formula & space group & functional & enthalpy of mixing ΔH_mix from the Cm end members ScGaAl2O6 and ScInAl2O6 [meV atom⁻¹] \\
\hline
triclinic Al4GaInSc2O12 & #1 & DFT-PBEsol & 0.787 \\